Computed values

Q: What does rSCAN give for a neutral tellurium vacancy in α-TeO2 (24-atom cell, O-rich) (remark: doubtful: it includes the strain energy of another functional's geometry)?
A: The defect formation enthalpy ΔHf is 1.97 eV.

Q: What does r²SCAN+D3(BJ)-ATM give for a neutral sulfur vacancy (site 1 of 2) in 4H-ZnS in P63mc (32-atom cell, Zn-rich)?
A: The defect formation enthalpy ΔHf is 2.20 eV.